{"compound": "Si0.75Ge0.25(110)/SiO2 interface with Si0.75Ge0.25 pseudomorphically strained to Si", "system": "Si dangling bond (backed by three Si, a centre of the Pb family) near the interface, 0.9 Å into the Si0.75Ge0.25 from interface 1, total charge +1, reaction: Si-H + H in a bond of the channel → bare Si + H2", "method": "r2SCAN + harmonic transition-state theory", "remark": "one path at one site in one model; only H's modes are counted; no tunnelling; the same calculation in HSE06 missed its lab check", "kinetic isotope effect on the forward rate, hydrogen over deuterium (at 125 °C)": 2.1, "kinetic isotope effect on the forward rate, hydrogen over deuterium (at 400 °C)": 1.7, "kinetic isotope effect on the reverse rate, hydrogen over deuterium (at 125 °C)": 2.3, "kinetic isotope effect on the reverse rate, hydrogen over deuterium (at 400 °C)": 2.1}
{"compound": "V_N near the h-BN/1L-WSe2 interface", "system": "1.9 Å into the h-BN from interface 1, total charge +1, reaction: the N vacancy + H2 → 2 H on its cations", "method": "r2SCAN+rVV10 + harmonic transition-state theory", "remark": "one path at one site in one model; an end point may not be fully relaxed; may include a change elsewhere in the stack; only H's modes are counted; no tunnelling; not checked against measurements", "kinetic isotope effect on the forward rate, hydrogen over deuterium (at 125 °C)": 1.3, "kinetic isotope effect on the forward rate, hydrogen over deuterium (at 400 °C)": 1.6, "kinetic isotope effect on the reverse rate, hydrogen over deuterium (at 125 °C)": 1.8, "kinetic isotope effect on the reverse rate, hydrogen over deuterium (at 400 °C)": 1.5}